First-principles data

Task: estimate the DFT (PBEsol) result for vacancies created by randomly removing Al atoms in tetragonal intermetallic Al$_3$Nb (I4/mmm) (12.0 point defects per 100 sites of the D0₂₂ lattice, corresponding to 16% of the aluminum sites) (remark: the lattice partly rebuilt itself on relaxing; a cell changed shape, which a film might not allow; not fully relaxed).
Answer: minimum interatomic distance r$_{min}$ for Nb-Nb pairs 2.64 Å, shortest Nb–Al distance 2.53 Å and minimum interatomic distance r$_{min}$ for Al-Al pairs 2.54 Å

Q: What does DFT (PBEsol) give for amorphous-phase NbSi$_2$ (quenched from the melt) (remark: a learned potential made the glass)?
A: The shortest d(Nb–Nb) is 2.74 Å, the shortest Nb–Si distance is 2.41 Å and the shortest d(Si–Si) is 2.26 Å.